First-principles data

We ran PBEsol on a sheet of HfZrSe4 (+1.2% uniaxial strain in its plane, at right angles to a shortest lattice vector) and found that its electron affinity is 5.15 eV.
When collinsite (Ca2MgH4P2O10) (+1% biaxial strain parallel to (001)) is calculated with PBEsol, the elastic strain energy is 0.873 meV atom⁻¹ and the average in-plane stress (tensile positive) is 1.794 GPa.
When Ru2CoNi (P2/m) (at the lattice parameters of Fe2CoNi) is calculated with PBE, the D(E) averaged from about 0.2 eV below to about 0.2 eV above E_F is 1.099 states/eV per atom, the mean carrier speed at the Fermi energy is 3.915 10⁵ m/s, the spin polarization ratio near the Fermi energy is -7.17 % and the largest atomic spin magnetic moment is 0.779 μ_B.
We ran PBE+D3 on Cd6Te5Se (P31m) (+2.4% biaxial strain parallel to (0001)) and found that its direction-averaged hole mass m_h (harmonic mean) is 0.140 m₀.
When CoMn2SnO6 (R3) is calculated with MACE-MPA-0 (machine-learned potential), the lowest Γ-point phonon frequency excluding acoustic modes (imaginary reported as negative) is 115.0 1/cm.
We ran PBEsol on HfVO4 (Pc) (+2% biaxial strain in (001), no Poisson relaxation) and found that its total magnetic moment per atom is 0.17 μB per atom.
We ran PBEsol on Sc2AlN3 (C2/c) and found that its a-axis length is 5.309 angstrom, its unit-cell edge length b is 9.282 angstrom, its c is 5.316 angstrom, its ρ_calc is 4.257 g/cm3, its ⟨d_NN⟩ is 2.125 angstrom and its β (conventional cell) is 108.8 °.
We ran PET-OMat-S (machine-learned potential) on Zr5CN4 (R-3m) and found that its formation energy from the elements is -1.66 eV/atom.
We ran PBE on Sc4N3F3 (C2) and found that its electron band mass is 1.86 m₀.
When Co4InGa (P-6m2) is calculated with LDA, the formation energy from the elements is 0.15 eV/atom.
When matlockite-type SrFBr (P4/nmm) is calculated with PBE (remark: doubtful), the direction-averaged hole mass m_h (harmonic mean) is 1.226 m₀.
When TaWTe8 (P422) is calculated with LDA, the atomic volume is 28.0 Å^3/atom.
When ZrRuC (P-62m) (+2.4% biaxial strain parallel to (11-20)) is calculated with PET-OMat-S (machine-learned potential), the elastic strain energy is 19.23 meV atom⁻¹ and the average in-plane stress (tensile positive) is 9.739 GPa.
We ran PBE on Li2ZrMoO6 (R3) (at 2.5 GPa) and found that its calculated smallest direct gap is 2.733 eV.
When Y2CH2 (I-4m2) is calculated with LDA, the calculated smallest direct gap is 1.235 eV.
When Sn2FeH6 (Fm-3m) is calculated with PBE, the lowest Γ-point phonon frequency excluding acoustic modes (imaginary reported as negative) is -59.74 1/cm.